Relaxed structures from a DFT study of F at the Σ5 (210)[001] symmetric tilt grain boundary in fcc Au

They can include metastable forms and reference structures, such as a clean host or a free molecule. Learned potentials proposed many of the starting structures, and made any amorphous part.

A slab (Au116F), relaxed in r2SCAN with the first 14 atoms held:
117
Lattice="8.249 0 0 0 9.2226 0 0 0 39.73" pbc="T T F"
Au 5.315 1.647 18.042
Au 1.077 1.665 17.986
Au 7.352 6.333 17.99
Au 7.306 3.704 18.808
Au 3.163 5.833 18.756
Au 1.633 8.233 18.85
Au 4.664 8.226 18.871
Au 1.645 3.607 19.847
Au 4.696 3.619 19.857
Au 7.263 8.276 19.896
Au 3.159 1.224 19.983
Au 7.235 1.705 20.655
Au 1.012 6.257 20.672
Au 5.258 6.273 20.717
F 2.367 1.956 5.245
Au 0.976 0.669 6.311
Au 3.198 2.802 7.099
Au 7.375 2.62 7.197
Au 1.108 7.243 7.159
Au 7.244 8.997 7.849
Au 5.318 4.355 7.918
Au 1.095 4.557 7.866
Au 3.16 9.009 7.929
Au 5.211 1.557 8.627
Au 3.3 6.227 8.583
Au 7.207 6.254 8.642
Au 1.179 1.753 8.922
Au 5.25 8.094 9.56
Au 3.221 3.599 9.736
Au 7.346 3.615 9.823
Au 1.11 8.18 9.807
Au 7.258 0.82 10.621
Au 5.254 5.455 10.635
Au 3.25 0.82 10.656
Au 1.16 5.463 10.674
Au 3.225 7.268 11.508
Au 7.295 7.271 11.526
Au 1.152 2.678 11.606
Au 5.266 2.671 11.572
Au 3.219 4.509 12.486
Au 7.313 4.534 12.525
Au 1.124 9.125 12.466
Au 5.261 9.107 12.453
Au 3.21 1.746 13.43
Au 7.316 1.763 13.396
Au 1.134 6.36 13.434
Au 5.261 6.357 13.432
Au 3.198 8.168 14.266
Au 7.314 8.171 14.32
Au 1.149 3.611 14.359
Au 5.255 3.608 14.381
Au 1.079 0.826 15.181
Au 5.314 0.822 15.213
Au 7.316 5.421 15.287
Au 3.202 5.478 15.308
Au 7.314 2.661 16.185
Au 3.213 2.756 16.215
Au 1.174 7.263 16.22
Au 5.225 7.27 16.242
Au 3.185 0.045 16.845
Au 7.322 9.056 17.133
Au 1.228 4.529 17.152
Au 5.157 4.566 17.187
Au 1.152 9.148 21.53
Au 7.26 4.434 21.583
Au 5.121 9.132 21.56
Au 3.146 4.648 21.863
Au 5.172 2.649 22.479
Au 1.095 2.651 22.456
Au 7.274 7.255 22.536
Au 3.122 7.363 22.498
Au 3.131 0.878 23.34
Au 7.268 0.813 23.379
Au 1.027 5.431 23.504
Au 5.258 5.436 23.52
Au 1.082 8.209 24.35
Au 5.196 8.206 24.348
Au 3.139 3.568 24.446
Au 7.267 3.558 24.384
Au 1.09 1.738 25.25
Au 5.195 1.74 25.253
Au 3.142 6.351 25.291
Au 7.272 6.356 25.349
Au 7.266 9.141 26.137
Au 3.145 9.13 26.174
Au 1.071 4.504 26.263
Au 5.223 4.504 26.267
Au 7.274 2.669 27.133
Au 1.109 7.276 27.127
Au 5.187 7.279 27.127
Au 3.148 2.677 27.173
Au 1.09 0.857 28.009
Au 5.211 0.855 28.007
Au 3.152 5.379 28.097
Au 7.274 5.375 28.156
Au 7.276 8.178 28.874
Au 3.149 8.189 28.995
Au 1.102 3.596 29.09
Au 5.204 3.594 29.093
Au 1.105 6.338 29.843
Au 5.196 6.338 29.844
Au 3.152 1.805 29.896
Au 7.277 1.824 29.873
Au 1.028 9.101 30.623
Au 5.273 9.103 30.62
Au 7.277 4.469 31.239
Au 1.799 4.399 31.819
Au 4.508 4.403 31.831
Au 3.154 6.895 31.919
Au 0.412 2.139 32.386
Au 5.89 2.138 32.383
Au 0.395 6.671 32.544
Au 5.911 6.672 32.543
Au 3.151 2.138 32.716
Au 7.277 9.023 32.83
Au 1.791 9.005 33.258
Au 4.511 9.005 33.257

A slab (Au116F), relaxed in r2SCAN with the first 14 atoms held:
117
Lattice="8.249 0 0 0 9.2226 0 0 0 39.73" pbc="T T F"
Au 5.315 1.647 18.042
Au 1.077 1.665 17.986
Au 7.352 6.333 17.99
Au 7.306 3.704 18.808
Au 3.163 5.833 18.756
Au 1.633 8.233 18.85
Au 4.664 8.226 18.871
Au 1.645 3.607 19.847
Au 4.696 3.619 19.857
Au 7.263 8.276 19.896
Au 3.159 1.224 19.983
Au 7.235 1.705 20.655
Au 1.012 6.257 20.672
Au 5.258 6.273 20.717
Au 1.139 0.773 6.46
Au 3.119 2.591 7.166
Au 7.411 2.594 7.181
Au 1.138 7.25 7.165
Au 1.143 4.524 7.823
Au 3.288 8.943 7.822
Au 7.239 8.942 7.818
Au 5.265 4.257 7.873
Au 5.261 1.525 8.638
Au 3.328 6.204 8.56
Au 7.201 6.202 8.556
Au 1.145 1.767 9.037
Au 5.266 8.058 9.572
Au 3.208 3.623 9.798
Au 7.322 3.624 9.81
Au 1.137 8.191 9.795
Au 3.271 0.799 10.639
Au 7.253 0.802 10.633
Au 5.264 5.436 10.611
Au 1.139 5.467 10.643
Au 3.222 7.247 11.499
Au 7.303 7.253 11.512
Au 5.255 2.659 11.573
Au 1.147 2.695 11.654
Au 5.264 9.089 12.445
Au 3.217 4.524 12.526
Au 7.305 4.532 12.525
Au 1.129 9.123 12.46
Au 3.209 1.739 13.439
Au 7.307 1.757 13.4
Au 5.26 6.35 13.431
Au 1.132 6.358 13.425
Au 3.201 8.165 14.255
Au 7.315 8.165 14.313
Au 1.145 3.612 14.372
Au 5.253 3.599 14.383
Au 1.076 0.822 15.181
Au 5.311 0.812 15.209
Au 7.314 5.42 15.285
Au 3.201 5.484 15.329
Au 7.309 2.656 16.187
Au 3.213 2.754 16.228
Au 1.169 7.264 16.216
Au 5.228 7.27 16.243
Au 3.182 0.039 16.842
Au 7.32 9.056 17.132
Au 1.223 4.527 17.155
Au 5.16 4.562 17.186
Au 1.154 9.147 21.531
Au 7.26 4.433 21.582
Au 5.12 9.133 21.561
Au 3.145 4.642 21.866
Au 1.095 2.648 22.458
Au 5.172 2.647 22.482
Au 7.272 7.257 22.534
Au 3.122 7.361 22.492
Au 3.132 0.88 23.344
Au 7.268 0.815 23.381
Au 1.027 5.43 23.5
Au 5.257 5.435 23.518
Au 1.084 8.215 24.349
Au 5.195 8.211 24.348
Au 7.268 3.558 24.383
Au 3.139 3.565 24.454
Au 1.089 1.739 25.262
Au 5.197 1.74 25.266
Au 3.142 6.356 25.283
Au 7.273 6.363 25.336
Au 7.267 9.147 26.145
Au 3.145 9.141 26.177
Au 1.074 4.509 26.258
Au 5.221 4.508 26.264
Au 7.274 2.669 27.128
Au 1.1 7.29 27.114
Au 5.195 7.292 27.116
Au 3.149 2.674 27.182
Au 1.087 0.845 28.046
Au 5.215 0.843 28.043
Au 3.151 5.386 28.092
Au 7.274 5.393 28.125
Au 7.276 8.223 28.925
Au 3.15 8.194 28.97
Au 1.094 3.61 29.086
Au 5.21 3.608 29.087
Au 1.068 6.366 29.809
Au 5.23 6.365 29.81
Au 3.152 1.827 29.885
Au 7.278 1.809 29.855
Au 1.111 9.123 30.708
Au 5.194 9.127 30.705
Au 7.276 4.513 31.213
Au 1.805 4.482 31.809
Au 4.5 4.486 31.82
Au 3.152 7.019 31.767
Au 0.419 2.216 32.326
Au 5.885 2.215 32.325
Au 0.396 6.729 32.511
Au 5.91 6.729 32.508
Au 3.152 2.191 32.644
Au 7.277 9.094 32.754
Au 1.721 9.071 33.345
Au 4.583 9.07 33.341
F 3.152 8.901 35.008

A slab (Au116F), relaxed in r2SCAN with the first 14 atoms held:
117
Lattice="8.249 0 0 0 9.2226 0 0 0 39.73" pbc="T T F"
Au 5.315 1.647 18.042
Au 1.077 1.665 17.986
Au 7.352 6.333 17.99
Au 7.306 3.704 18.808
Au 3.163 5.833 18.756
Au 1.633 8.233 18.85
Au 4.664 8.226 18.871
Au 1.645 3.607 19.847
Au 4.696 3.619 19.857
Au 7.263 8.276 19.896
Au 3.159 1.224 19.983
Au 7.235 1.705 20.655
Au 1.012 6.257 20.672
Au 5.258 6.273 20.717
F 1.157 8.395 5.098
Au 1.139 0.944 6.369
Au 1.139 7.233 7.042
Au 3.139 2.696 7.176
Au 7.397 2.696 7.191
Au 5.269 4.352 7.905
Au 1.145 4.572 7.853
Au 3.222 9.033 7.912
Au 7.307 9.034 7.908
Au 5.263 1.588 8.64
Au 3.29 6.264 8.601
Au 7.245 6.262 8.599
Au 1.148 1.777 8.967
Au 5.268 8.097 9.565
Au 1.138 8.123 9.72
Au 3.218 3.642 9.819
Au 7.318 3.643 9.832
Au 3.258 0.82 10.646
Au 7.273 0.821 10.639
Au 5.267 5.474 10.62
Au 1.143 5.444 10.689
Au 3.218 7.268 11.505
Au 7.312 7.272 11.519
Au 1.151 2.672 11.62
Au 5.257 2.668 11.588
Au 1.135 9.106 12.419
Au 5.266 9.101 12.445
Au 3.225 4.53 12.539
Au 7.302 4.536 12.537
Au 3.206 1.742 13.439
Au 7.318 1.756 13.398
Au 1.134 6.363 13.435
Au 5.263 6.361 13.434
Au 3.203 8.173 14.261
Au 7.318 8.171 14.316
Au 1.147 3.608 14.362
Au 5.256 3.604 14.39
Au 1.082 0.817 15.168
Au 5.313 0.817 15.211
Au 7.318 5.421 15.291
Au 3.2 5.488 15.335
Au 7.316 2.654 16.184
Au 3.212 2.758 16.226
Au 1.171 7.268 16.215
Au 5.229 7.273 16.244
Au 3.182 0.045 16.846
Au 7.322 9.059 17.132
Au 1.222 4.526 17.155
Au 5.161 4.564 17.187
Au 1.154 9.148 21.529
Au 7.26 4.434 21.582
Au 5.12 9.133 21.558
Au 3.145 4.647 21.864
Au 5.171 2.649 22.478
Au 1.095 2.65 22.456
Au 7.273 7.255 22.537
Au 3.122 7.363 22.498
Au 3.132 0.879 23.341
Au 7.268 0.814 23.379
Au 1.026 5.431 23.504
Au 5.257 5.436 23.52
Au 1.081 8.212 24.348
Au 5.196 8.209 24.347
Au 3.139 3.57 24.447
Au 7.267 3.559 24.384
Au 1.089 1.74 25.252
Au 5.195 1.742 25.253
Au 3.142 6.353 25.29
Au 7.272 6.359 25.349
Au 7.266 9.143 26.137
Au 3.144 9.133 26.173
Au 1.071 4.507 26.263
Au 5.223 4.506 26.267
Au 7.274 2.672 27.134
Au 1.109 7.279 27.126
Au 5.186 7.282 27.127
Au 3.149 2.68 27.174
Au 1.09 0.861 28.011
Au 5.211 0.858 28.007
Au 3.151 5.383 28.096
Au 7.274 5.378 28.156
Au 7.275 8.181 28.874
Au 3.148 8.193 28.994
Au 1.102 3.599 29.09
Au 5.203 3.597 29.093
Au 1.104 6.342 29.843
Au 5.194 6.341 29.843
Au 3.151 1.808 29.898
Au 7.277 1.827 29.875
Au 1.027 9.104 30.624
Au 5.272 9.106 30.621
Au 7.274 4.473 31.24
Au 1.796 4.403 31.82
Au 4.504 4.407 31.83
Au 3.15 6.9 31.917
Au 0.409 2.143 32.388
Au 5.887 2.142 32.383
Au 0.392 6.676 32.544
Au 5.908 6.676 32.543
Au 3.148 2.142 32.718
Au 7.273 9.027 32.831
Au 1.788 9.009 33.26
Au 4.508 9.009 33.257

A slab (Au115F), relaxed in r2SCAN with the first 14 atoms held:
116
Lattice="8.249 0 0 0 9.2226 0 0 0 39.73" pbc="T T F"
Au 5.315 1.647 18.042
Au 1.077 1.665 17.986
Au 7.352 6.333 17.99
Au 7.306 3.704 18.808
Au 3.163 5.833 18.756
Au 1.633 8.233 18.85
Au 4.664 8.226 18.871
Au 1.645 3.607 19.847
Au 4.696 3.619 19.857
Au 7.263 8.276 19.896
Au 3.159 1.224 19.983
Au 7.235 1.705 20.655
Au 1.012 6.257 20.672
Au 5.258 6.273 20.717
F 2.529 8.975 5.772
Au 0.984 1.162 6.31
Au 3.131 2.814 7.21
Au 7.351 2.78 7.19
Au 3.277 9.027 7.881
Au 7.343 9.096 7.918
Au 5.278 4.471 7.957
Au 1.117 4.589 7.971
Au 7.303 6.336 8.632
Au 5.254 1.667 8.666
Au 3.224 6.284 8.673
Au 1.147 1.725 8.984
Au 5.282 8.108 9.539
Au 1.151 8.077 9.563
Au 7.298 3.657 9.847
Au 3.222 3.63 9.851
Au 3.264 0.773 10.575
Au 7.274 0.828 10.652
Au 1.133 5.47 10.687
Au 5.263 5.493 10.683
Au 3.203 7.285 11.493
Au 7.323 7.307 11.501
Au 1.145 2.678 11.621
Au 5.256 2.669 11.599
Au 1.145 9.111 12.393
Au 5.263 9.099 12.442
Au 3.212 4.532 12.552
Au 7.317 4.546 12.552
Au 3.208 1.729 13.392
Au 7.319 1.756 13.4
Au 1.133 6.371 13.424
Au 5.268 6.37 13.445
Au 3.2 8.175 14.25
Au 7.329 8.183 14.311
Au 1.147 3.609 14.369
Au 5.258 3.61 14.391
Au 1.092 0.827 15.165
Au 5.309 0.821 15.209
Au 7.318 5.431 15.297
Au 3.199 5.49 15.338
Au 3.213 2.747 16.204
Au 7.314 2.653 16.184
Au 1.169 7.268 16.209
Au 5.228 7.276 16.243
Au 3.182 0.039 16.842
Au 7.324 9.059 17.128
Au 1.225 4.521 17.152
Au 5.157 4.56 17.187
Au 1.153 9.146 21.528
Au 7.259 4.433 21.583
Au 5.121 9.13 21.559
Au 3.145 4.646 21.865
Au 1.094 2.648 22.456
Au 5.171 2.646 22.479
Au 7.273 7.253 22.538
Au 3.123 7.361 22.499
Au 3.131 0.876 23.34
Au 7.268 0.812 23.38
Au 1.026 5.429 23.505
Au 5.257 5.433 23.521
Au 1.082 8.208 24.348
Au 5.196 8.205 24.348
Au 3.137 3.566 24.446
Au 7.267 3.557 24.385
Au 1.089 1.736 25.251
Au 5.194 1.738 25.254
Au 3.141 6.349 25.291
Au 7.272 6.354 25.351
Au 7.267 9.138 26.138
Au 3.144 9.128 26.174
Au 1.071 4.502 26.265
Au 5.222 4.502 26.268
Au 7.273 2.666 27.133
Au 1.109 7.274 27.128
Au 5.185 7.276 27.128
Au 3.148 2.675 27.174
Au 1.089 0.854 28.011
Au 5.21 0.852 28.007
Au 3.15 5.377 28.097
Au 7.273 5.372 28.157
Au 7.274 8.174 28.875
Au 3.147 8.186 28.996
Au 1.101 3.593 29.091
Au 5.202 3.591 29.093
Au 1.103 6.335 29.846
Au 5.193 6.334 29.845
Au 3.15 1.802 29.898
Au 7.277 1.82 29.873
Au 1.026 9.096 30.625
Au 5.272 9.098 30.621
Au 7.272 4.463 31.242
Au 1.794 4.392 31.821
Au 4.502 4.395 31.829
Au 3.148 6.888 31.921
Au 0.407 2.132 32.39
Au 5.885 2.131 32.383
Au 0.39 6.664 32.548
Au 5.906 6.664 32.546
Au 3.146 2.13 32.718
Au 7.271 9.015 32.831
Au 1.786 8.997 33.261
Au 4.506 8.996 33.256

A slab (Au115F), relaxed in r2SCAN with the first 14 atoms held:
116
Lattice="8.249 0 0 0 9.2226 0 0 0 39.73" pbc="T T F"
Au 5.315 1.647 18.042
Au 1.077 1.665 17.986
Au 7.352 6.333 17.99
Au 7.306 3.704 18.808
Au 3.163 5.833 18.756
Au 1.633 8.233 18.85
Au 4.664 8.226 18.871
Au 1.645 3.607 19.847
Au 4.696 3.619 19.857
Au 7.263 8.276 19.896
Au 3.159 1.224 19.983
Au 7.235 1.705 20.655
Au 1.012 6.257 20.672
Au 5.258 6.273 20.717
F 0.083 2.081 5.268
Au 1.145 0.506 6.276
Au 7.314 2.762 7.125
Au 1.16 7.207 7.205
Au 3.178 9.032 7.918
Au 5.315 4.398 7.996
Au 1.107 4.572 7.985
Au 7.289 9.108 7.985
Au 5.174 1.639 8.606
Au 3.332 6.214 8.635
Au 7.226 6.335 8.713
Au 1.204 1.79 8.793
Au 3.209 3.543 9.628
Au 5.226 8.146 9.575
Au 7.333 3.559 9.781
Au 1.104 8.206 9.828
Au 3.241 0.841 10.618
Au 7.272 0.841 10.682
Au 1.158 5.466 10.705
Au 5.233 5.463 10.662
Au 3.212 7.297 11.516
Au 7.275 7.286 11.547
Au 1.165 2.684 11.553
Au 5.232 2.697 11.565
Au 3.204 4.527 12.507
Au 7.309 4.523 12.481
Au 1.137 9.142 12.48
Au 5.245 9.128 12.468
Au 3.196 1.762 13.413
Au 7.309 1.781 13.395
Au 1.13 6.369 13.439
Au 5.254 6.364 13.435
Au 1.137 3.619 14.345
Au 3.2 8.18 14.281
Au 7.313 8.186 14.326
Au 5.251 3.622 14.377
Au 1.076 0.84 15.188
Au 5.305 0.839 15.218
Au 7.314 5.427 15.268
Au 3.198 5.492 15.336
Au 7.311 2.671 16.179
Au 3.208 2.762 16.202
Au 1.167 7.271 16.219
Au 5.229 7.277 16.242
Au 3.183 0.054 16.853
Au 7.318 9.06 17.134
Au 1.222 4.53 17.153
Au 5.161 4.565 17.187
Au 1.154 9.146 21.529
Au 7.26 4.434 21.583
Au 5.12 9.13 21.56
Au 3.146 4.646 21.864
Au 1.095 2.649 22.456
Au 5.173 2.646 22.48
Au 7.274 7.252 22.537
Au 3.123 7.361 22.498
Au 3.132 0.876 23.341
Au 7.269 0.811 23.379
Au 1.028 5.429 23.505
Au 5.258 5.433 23.52
Au 1.082 8.207 24.349
Au 5.197 8.204 24.347
Au 3.14 3.566 24.445
Au 7.268 3.556 24.384
Au 1.09 1.736 25.25
Au 5.195 1.737 25.253
Au 3.143 6.348 25.291
Au 7.273 6.353 25.351
Au 7.268 9.138 26.137
Au 3.145 9.127 26.173
Au 1.071 4.502 26.264
Au 5.224 4.502 26.267
Au 7.274 2.667 27.132
Au 1.11 7.273 27.127
Au 5.187 7.276 27.127
Au 3.148 2.675 27.173
Au 1.09 0.854 28.009
Au 5.211 0.852 28.006
Au 3.152 5.377 28.098
Au 7.274 5.371 28.159
Au 7.275 8.174 28.874
Au 3.149 8.186 28.995
Au 1.102 3.593 29.092
Au 5.202 3.591 29.094
Au 1.105 6.335 29.845
Au 5.194 6.335 29.845
Au 3.151 1.801 29.896
Au 7.277 1.821 29.872
Au 1.027 9.098 30.621
Au 5.274 9.1 30.62
Au 7.278 4.465 31.24
Au 1.8 4.394 31.82
Au 4.509 4.398 31.833
Au 3.155 6.89 31.919
Au 0.413 2.135 32.386
Au 5.891 2.133 32.384
Au 0.396 6.666 32.548
Au 5.913 6.667 32.544
Au 3.152 2.133 32.717
Au 7.278 9.018 32.83
Au 1.792 9 33.257
Au 4.513 9 33.257
